First-principles data

compound, space group, case, method, remark, result, experimental value
GaAl5As6, P3m1, "Cd substituting for Ga, 1 in 4", PBEsol, -, cell length a 4.013 Å; c-axis length 19.89 Å; average distance from the dopant site to its 4 nearest neighbors 2.578 Å; change in average atomic volume 0.631 %, -
monoclinic TiZr₂Hf₃N₆ (1 0 0) surface, C2/m, 4.7 Å thick layer, PBE, -, N(E) within ~0.2 eV of EF 0.617 states/eV per atom, -
monoclinic ordered Ge₀.₅Si₀.₅P, Cm, "nanosheet, 3L", PBE+D3, doubtful, CBM depth below vacuum 4.1 eV, -
half-Heusler NiHfSi (1 1 0) surface, -, 4.0 Å thick layer, PBEsol, -, ionization potential (IP) 4.0 eV, -
orthorhombic Nb₂Ti₃N₅, Immm, -, r²SCAN+rVV10, -, N(E) within ~0.2 eV of EF 0.433 states/eV per atom, -
rutile germanium(IV) oxide, P4₂/mnm, "(001) biaxial strain, ε∥ = -0.5%", HSE06@PBE, -, computed largest spacing between adjacent energy levels near the Fermi level 3.481 eV; computed HOMO-LUMO energy gap ΔEHL 3.481 eV, "unstrained GeO2 (rutile, P42/mnm): optical gap = 5.35 eV (direct-allowed transition)"
orthorhombic PtPdGe₂, Pmn2₁, -, PBEsol, -, formation energy per atom -0.5 eV per atom, -
GeSc2Te4, I-4m2, -, PBE, -, atomic volume 29 A^3/atom, -
orthorhombic ReW₃ (0 1 0) surface, Immm, 6.6 Å thick layer, LDA, -, work function Φ 5.1 eV, -
rosiaite-type lead metaantimonate, -, -, PBE, -, GH 41.51 GPa; aggregate Young's modulus Y (VRH) 108.0 GPa; elastic constant C11 198.8 GPa; elastic constant C12 97.82 GPa; elastic constant C13 51.28 GPa; elastic constant C33 93.94 GPa, -
hexagonal gallium monophosphide (10-10) surface, -, 9.9 Å thick layer, PBEsol, doubtful: it includes the strain energy of another functional's geometry, surface energy σ 0.8 J/m2, "GaP (F-43m): surface energy = 0.94 J/m² ((110) face, fracture energy, fracture experiments)"
orthorhombic lanthanum dititanate, Cmc2₁, "Sc substitutional on Ti (site 2 of 2), 1-in-8 replacement", r²SCAN+D3(BJ)-ATM, doubtful: it includes the strain energy of another functional's geometry, substitutional energy 2.1 eV, -